compound; system; functional; remark; result
pristine Ru(101̄0); inhibitor layer of aniline (bound by aniline → C6H6N* + ½ H2), supercell area of 0.92 nm²; r²SCAN+rVV10; "this method missed its lab check on layers' densities and losses; this form may be reached only by further steps"; saturation coverage (until sites run out or further molecules gain over 2.0 eV less than the first) 3.3 molecules per nm²
amorphous HfO₂ film surface with an areal OH density of 6.7/nm²; inhibitor layer of hexafluoroacetylacetone (enol) (bound by Hhfac + OH* → C5HO2F6* + H2O), supercell area of 1.19 nm²; rev-vdW-DF2//r²SCAN+rVV10; "r2SCAN+rVV10 missed its lab check on layers' densities and losses; one patch of a glass that a learned potential made"; saturation coverage (until sites run out or further molecules gain over 0.8 eV less than the first) 2.5 molecules per nm²